{"formula": "LiKS", "sg": "#187", "xc": "PBE", "cell volume per atom [Å³/atom]": 23.4}
{"formula": "ReTbSi2", "sg": "#63", "xc": "PBE", "cell volume per atom [Å³/atom]": 18.1}